## Ca2 Cu4 Ge3 Pd1 (P4̄m2, No. 115), neutral Ca vacancy, supercell size: 30 atoms
DFT-HSE06 results
mean density of states in a window of roughly ±0.4 eV centred on E_F: 0.335 states/eV per atom

## Ir1 Nb5 Rh4 (P4/mmm, No. 123), (101) face, 8.4 Å thick film
PET-OMAD-S (machine-learned potential) results
surface energy σ: 2.61 J/m^2

## Mo2 S8 Ti1 W1 (Imm2, No. 44), neutral W-on-Mo antisite defect, 24-atom supercell, elemental reference states
rVV10 results
E_form: 0.18 eV

## Fe1 Pt4 Rh5 (P4/mmm, No. 123)
PET-OMat-S (machine-learned potential) results
remark: not the ground state
single-crystal elastic constant C44: 120.0 GPa
Poisson's ratio ν_H in the Hill approximation: 0.290
polycrystalline longitudinal elastic wave velocity v_l: 4.542 km/s
speed of sound (shear waves, polycrystal): 2.472 km/s
Debye temperature from elastic constants: 337.1 K

## TaMoN (P4/nmm), Na substituting for Mo, 1 in 8
r2SCAN+SOC results
mean density of states in a window of roughly ±0.4 eV centred on E_F: 0.326 states/eV per atom

## Nb1 Rh1 (P4/mmm, No. 123)
N12 results
mean density of states in a window of roughly ±0.4 eV centred on E_F: 0.909 states/eV per atom

## La1 Li2 Na1 P2 (P3̄m1, No. 164), (112̄0) face, 8.6 Å thick film
r2SCAN+SOC results
remark: doubtful: it includes the strain energy of another functional's geometry
surface energy σ: 0.91 J/m^2

## B2 YAl, (110) face, 7.6 Å thick film
DFT-HSE06 results
calculated band-gap energy: 0.00 eV

## ordered InTe₀.₂₅Se₀.₃₇₅S₀.₃₇₅, neutral Te vacancy (site 2 of 2) in a sheet, supercell size: 32 atoms
DFT-r2SCAN results
remark: doubtful
EA: 4.70 eV

## Sr2Rh3PtGa4 (P-4m2)
DFT-PBEsol results
mean density of states in a window of roughly ±0.4 eV centred on E_F: 0.402 states/eV per atom

## Mn3GaN (Pm-3m), In substituting for Ga, 1 in 7
DFT-r2SCAN results
mean density of states in a window of roughly ±0.4 eV centred on E_F: 0.724 states/eV per atom
spin polarization ratio near the Fermi energy: -37.92 %
total spin moment m_s of the cell: 59.06 Bohr magnetons
highest spin moment of any atom: 2.902 Bohr magnetons

## As1 Ba2 Hg1 Sb1 (P2₁/m, No. 11)
SCAN results
calculated minimum vertical band gap: 0.399 eV